amorphous Al2O3 with 7.2 OH per nm², diethylzinc adsorbed on a full inhibitor layer of (dimethylamino)trimethylsilane (bound by SiMe3(NMe2) + H* → SiC3H9* + C2H7N; 2.7 per nm²), 1.11 nm² cell | transition-state theory on rev-vdW-DF2//r2SCAN+rVV10 (remark: not checked against measurements; one patch of a glass that a learned potential made; the slab has a lower form; with estimated vibrations) | Arrhenius E_des for intact molecular desorption at 250 °C: 0.51 eV | log10 of the molecular desorption rate constant in s⁻¹ at 150 °C: 10.9 | log10 of the molecular desorption rate constant in s⁻¹ at 250 °C: 12.1 | log10 of the molecular desorption rate constant in s⁻¹ at 350 °C: 12.9
a-SiO2 slab with 4.1 surface OH per nm², SiH2I2 adsorbed on a full inhibitor layer of (dimethylamino)trimethylsilane (bound by SiMe3(NMe2) + H* → SiC3H9* + C2H7N; 2.8 per nm²), less one molecule per cell,, 1.45 nm² cell, gas at 10 Pa | transition-state theory on ωB97M-V//r2SCAN+rVV10 (remark: not checked against measurements; one patch of a glass that a learned potential made; the slab has a lower form; with estimated vibrations) | log10 of the equilibrium fractional coverage by the intact molecule at 400 °C, ignoring reactions: -9.4
clean (010) surface of orthorhombic NiSi (Pnma, b < a and b < c), reaction [C6H5N]H* + Hf(NMe2)4 → [C6H5N]Hf(NMe2)3* + HNMe2 (Hf(NMe2)4 = tetrakis(dimethylamido)hafnium) at a full inhibitor layer of aniline (bound by aniline → C6H6N* + H*; 2.7 per nm²), less one molecule per cell,, 1.13 nm² cell, gas at 10 Pa | transition-state theory on r2SCAN+rVV10 (remark: not checked against measurements; the slab has a lower form; with estimated vibrations) | Arrhenius activation energy at 250 °C, relative to the adsorbed state: 0.53 eV | log10 of the first-order pre-exponential factor for reaction of the adsorbed species in s⁻¹ at 250 °C: 8.2 | log10(k/s⁻¹) from the adsorbed state at 250 °C: 3.1 | base-10 logarithm of the reverse rate coefficient in s⁻¹ at 250 °C: 4.2 | log10 of the reaction probability per surface collision at 250 °C: -5.9
hydroxylated monoclinic HfO2(-111), with 2.3 terminal OH and 2.3 bridging OH per nm², reaction [C6H6N]* + HfCl4 → Cl* + [C6H6N]HfCl3 at a full inhibitor layer of aniline (bound by aniline + OH* → C6H6N* + H2O; 4.6 per nm²), 1.31 nm² cell | ωB97M-V//r2SCAN+rVV10 (remark: not checked against measurements) | reaction energy from the separated reactants to the adsorbed products: -0.38 eV | overall energy change of reaction from isolated reactants to isolated products: 0.47 eV
bare TiN(100), reaction C7H5O2* → C7H5O* + O* at a full inhibitor layer of benzoic acid (bound by PhCOOH → C7H5O2* + ½ H2; 5.6 per nm²), 1.78 nm² cell | transition-state theory on rev-vdW-DF2//r2SCAN+rVV10 (remark: r2SCAN+rVV10 missed its lab check on layers' densities and losses; with estimated vibrations) | Arrhenius parameter E_a for the forward rate constant at 250 °C: 2.72 eV | common logarithm of the forward-reaction rate coefficient in s⁻¹ at 250 °C: -13.0 | base-10 logarithm of the per-site forward rate in s⁻¹ at 250 °C, assuming no reverse reaction: -13.0
clean W(110), bis(ethylbenzene)molybdenum adsorbed on a full inhibitor layer of aniline (bound by aniline → C6H6N* + ½ H2; 2.7 per nm²), 1.48 nm² cell | r2SCAN+rVV10 | d_min(H_molecule–H_inhibitor): 2.03 angstrom | vertical position of the precursor's Mo atom relative to the topmost non-hydrogen atom of the unperturbed layer, positive above: 1.5 angstrom | net charge of the adsorbed molecule by Bader charge analysis: 0.06 e
clean Cu(111), HfCl4 adsorbed on a full inhibitor layer of isopropanol (bound by iPrOH → C3H7O* + ½ H2; 3.4 per nm²), less one molecule per cell,, 1.48 nm² cell | transition-state theory on rev-vdW-DF2//r2SCAN+rVV10 (remark: not checked against measurements; with estimated vibrations) | Arrhenius E_des for intact molecular desorption at 250 °C: 0.57 eV | log10 of the molecular desorption rate constant in s⁻¹ at 150 °C: 10.0 | log10 of the molecular desorption rate constant in s⁻¹ at 250 °C: 11.3 | log10 of the molecular desorption rate constant in s⁻¹ at 350 °C: 12.2
non-crystalline RuO2 skin on Ru(0001) carrying 3.8 OH groups per nm² (native oxide of ruthenium, modelled), inhibitor layer of butylphosphonic acid (bound by BuPO3H2 + OH* → PC4H10O3* + H2O), 1.57 nm² cell | RPBE//r2SCAN+rVV10 (remark: r2SCAN+rVV10 missed its lab check on layers' densities and losses; its electronic state is in doubt; one patch of a glass that a learned potential made; sensitive to the site) | differential adsorption reaction energy per molecule, 0 → 0.6 molecules/nm² (negative = exothermic): -0.57 eV
clean Mo(110), reaction MoF6 → MoF4* + F* + F* at a full inhibitor layer of butanethiol (bound by BuSH → C4H9S* + ½ H2; 5.9 per nm²), 1.54 nm² cell, gas at 10 Pa | transition-state theory on r2SCAN+rVV10 (remark: not checked against measurements; each molecule is taken to wait as the bound ion; from a constrained structure, not a true saddle; the adsorbed precursor is ionized, so this holds only at about one per cell; the inhibitors move aside, over an unknown barrier; the top may be a constrained point on the way into the layer; with estimated vibrations) | Arrhenius activation energy at 400 °C, relative to the adsorbed state: 1.35 eV | log10 of the first-order pre-exponential factor for reaction of the adsorbed species in s⁻¹ at 400 °C: 12.2 | log10(k/s⁻¹) from the adsorbed state at 400 °C: 2.0 | base-10 logarithm of the per-site forward rate in s⁻¹ at 400 °C, assuming no reverse reaction: 1.3
OH-covered Cu2O(100) (5.6 bridging OH per nm²), a model for native Cu oxide, reaction O-H* + MoO2(acac)2 → O-MoO2(acac)* + Hacac (MoO2(acac)2 = bis(acetylacetonato)dioxomolybdenum), 1.43 nm² cell | r2SCAN+rVV10 (remark: crowded by its periodic images; the saddle covers only part of the step) | ΔE_ZPE of the transition state with respect to the isolated reactants: 0.04 eV
a-Si3N4 with an areal density of 4.3 per nm² for NH2 and 4.3 per nm² for NH, tricarbonyl(trimethylenemethane)ruthenium adsorbed on a full inhibitor layer of octylphosphonic acid (bound by OctPO3H2 + NH2* → PC8H18O3* + NH3; 4.3 per nm²), less one molecule per cell,, 1.16 nm² cell, gas at 10 Pa | transition-state theory on ωB97M-V//r2SCAN+rVV10 (remark: not checked against measurements; energies may be too low, as the slab itself rearranged; one patch of a glass that a learned potential made; the reference layer relaxed to a lower form; the slab has a lower form; with estimated vibrations) | log10 of the equilibrium fractional coverage by the intact molecule at 250 °C, ignoring reactions: -6.9
clean Ru(0001), reaction Ru(acac)3 → Ru(acac)2* + acac* (Ru(acac)3 = tris(acetylacetonato)ruthenium) at a full inhibitor layer of aniline (bound by aniline → C6H6N* + ½ H2; 1.9 per nm²), 1.57 nm² cell | r2SCAN+rVV10 (remark: an unconfirmed saddle) | minimum reacting Ru-O separation at the transition state among 3: 2.11 angstrom | transition-state Ru···O separation, maximum of 3 reacting pairs: 3.36 angstrom | transition-state Ru–Ru distance between the reacting atoms: 2.77 angstrom